## interstitial O near the interfaces of the Si(110)/SiO₂/HfO₂ stack, 0.4 Å deep in the Si from interface 1, upper Si(110) surface facing SiO₂, bonds to 2 Si at charge 0 vs. 2 Si at charge -2
HISS results
remark: one site in one model; shallow levels aren't counted
stable charge across the gap of Si: 0.00 e

## B on Si's site near the interface of SiO2 on Si(001), 7.8 Å into the Si from interface 1
TASK results
remark: one site in one model; shallow levels aren't counted
stable charge across the gap of Si: -1 e